First-principles data

When the point defect O(S) (site 2 of 3) in Sc6SeS5 in C2/m, No. 12 (1/20 substitution) is calculated with HSE06 (remark: doubtful: the cell isn't fully relaxed), the substitutional energy is -0.66 eV. We ran rev-vdW-DF2 on the point defect Zn(Nb) in 1T-niobium(IV) sulfide (1/9 substitution) (remark: doubtful: it includes the strain energy of another functional's geometry) and found that its substitutional energy is 2.84 eV. We ran PBEsol on the point defect Cl(S) (2-fold site) in a sheet of ditin trisulfide (1/18 substitution) and found that its substitutional energy is -0.66 eV. When the point defect Li(Ag) in GaZnAg2Ca4 in R-3m, No. 166 (1/8 substitution) is calculated with r²SCAN, the substitutional energy is 0.38 eV. When the point defect Mg(In) (8-fold site) in In3Zn8La3 in C2/m, No. 12 (1/6 substitution) is calculated with rev-vdW-DF2 (remark: doubtful: it includes the strain energy of another functional's geometry), the substitutional energy is 0.19 eV. We ran r2SCAN+rVV10 on Ni substituting for Al in Ca4Al6O13 in I-43m (1 in 12) and found that its substitutional energy is 6.72 eV. We ran r²SCAN on the point defect C(O) in Ti6NO in R-3, No. 148 (1/4 substitution) and found that its substitutional energy is 4.09 eV. When H substituting for O (site 2 of 3) in Ca3TeO6 in P21/c (1 in 24) is calculated with MACE-MPA-0 (machine-learned potential), the substitutional energy is 3.69 eV. When the point defect Fe(Ru) in CsCl-type RuTi (1/16 substitution) is calculated with r²SCAN, the substitutional energy is 1.34 eV. When the point defect Na(In) in indium mononitride (1/24 substitution) is calculated with HSE06 (remark: doubtful: it includes the strain energy of another functional's geometry), the substitutional energy is 4.05 eV. We ran MS-PBEl on the point defect Ge(Ga) in GaSiTe4 in I-4, No. 82 (1/8 substitution) (remark: doubtful: it includes the strain energy of another functional's geometry) and found that its substitutional energy is 0.29 eV. We ran r²SCAN on Pt substituting for Ni (next to 10 Cu and 2 Ni) in Ni5Cu7 in C2/m (1 in 15) and found that its substitutional energy is -0.61 eV.